When monoclinic ScCu3In2O6 (C2/m) (-1.2% isotropic strain within the (001) plane) is calculated with MACE-MPA-0 (machine-learned potential), the ΔE vs. the undeformed cell is 2.207 meV atom⁻¹ and the average of the two in-plane principal stresses (tension taken as positive) is -2.165 GPa.
We ran PBEsol on tetragonal ordered W0.75Mo0.25O3 (P4) (+2% isotropic strain within the (001) plane) and found that its ΔE vs. the undeformed cell is 2.852 meV atom⁻¹ and its average of the two in-plane principal stresses (tension taken as positive) is 2.146 GPa.
When orthorhombic ordered Ge0.75Si0.25O2 (Immm) (uniaxial [100] strain of -3.6%, laterally clamped) is calculated with PET-OMat-S+D3(BJ) (machine-learned potential), the ΔE vs. the undeformed cell is 22.25 meV atom⁻¹ and the stress along the uniaxial loading direction (positive for tension) is -22.52 GPa.
We ran PET-OMat-S (machine-learned potential) on Cs2SnI6 (Fm-3m) (-2.25% uniaxial strain along [111], other dimensions held) and found that its ΔE vs. the undeformed cell is 1.155 meV atom⁻¹ and its stress along the uniaxial loading direction (positive for tension) is -0.354 GPa.
When trigonal HfSSe (P3m1) ((0001) plane strained biaxially by +1%, remaining dimensions unchanged) is calculated with PBE+D3(BJ), the ΔE vs. the undeformed cell is 2.080 meV atom⁻¹ and the average of the two in-plane principal stresses (tension taken as positive) is 1.523 GPa.
We ran PET-MAD-S 1.6 (machine-learned potential) on monoclinic AgAu3Cu2Sn2 (Pm) (+1.5% isotropic strain within the (001) plane) and found that its ΔE vs. the undeformed cell is 1.899 meV atom⁻¹ and its average of the two in-plane principal stresses (tension taken as positive) is 1.040 GPa.
We ran r2SCAN on MoWO6 (P4mm) (+2.25% biaxial strain in the (001) plane, other dimensions held) (remark: doubtful) and found that its ΔE vs. the undeformed cell is 21.40 meV atom⁻¹.
When HfCoNi2Si4 (Pm) (-0.8% uniaxial strain along [100]) is calculated with SevenNet-l3i5 (machine-learned potential), the ΔE vs. the undeformed cell is 0.515 meV atom⁻¹ and the stress along the uniaxial loading direction (positive for tension) is -1.500 GPa.